Calculated properties

According to r²SCAN+D3(BJ), InAl3S4 in P63mc has a ΔH_f of -1.0 eV per atom.

According to mBEEF, Rb2NaBaF6 in Fm-3m has a ΔH_f of -2.9 eV per atom.

At the r²SCAN+D3(BJ) level, Ba3As2Bi in P-62m, no. 189 shows a ΔH_f of -1.2 eV per atom.

According to rVV10, SnCu2Br6 in R-3, no. 148 has a ΔH_f of -0.7 eV per atom.

At the r²SCAN+D3(BJ) level, TaSe2H in R3m, no. 160 shows a ΔH_f of -0.9 eV per atom.

At the mBEEF level, ordered LiAlSe0.5S1.5 in C2, no. 5 shows a ΔH_f of -1.4 eV per atom.

According to MACE-MPA-0 (machine-learned potential), Al5Ir4W in P4/mmm, no. 123 has a ΔH_f of -0.7 eV per atom.

According to HSE, Al4YCd in Immm, no. 71 (remark: doubtful: it includes the strain energy of another functional's geometry) has a ΔH_f of -0.2 eV per atom.

According to HSE, SnIn in P63/mmc, no. 194 has a ΔH_f of 0.1 eV per atom.

At the MACE-MPA-0 (machine-learned potential) level, LaSbO4 in I41/a, no. 88 shows a ΔH_f of -2.5 eV per atom.

At the SOGGA level, ordered Zr0.5Ti0.5Zn2 in Pmmm, no. 47 (remark: doubtful: it includes the strain energy of another functional's geometry) shows a ΔH_f of -0.2 eV per atom.

According to GGA-PBEsol, GaLaOTe2 in Pca21, no. 29 has a ΔH_f of -1.6 eV per atom.